Task: estimate the r2SCAN meta-GGA result for LaAgZnAs2(11-20) surface (P3m1) (terminated by LaAgZnAs2 over LaAgZnAs2).
Answer: surface energy 0.8 J/m2